Computed values

Calculations on LiInAu2B4C4 (space group P-3m1) (1 + 1 superlattice) with rVV10 yield a density ρ of 7.099 g cm⁻³, a nearest-neighbor distance averaged over all atoms of 1.951 angstrom, a unit-cell edge length a of 2.765 angstrom, a unit-cell parameter c of 21.44 angstrom, an average distance between Li and its 12 nearest neighbours of 2.362 angstrom and an average distance between In and its 12 nearest neighbours of 2.941 angstrom.
Calculations on a sheet of Ga2TeSe with LDA (remark: doubtful) yield an ionization potential of 5.57 eV.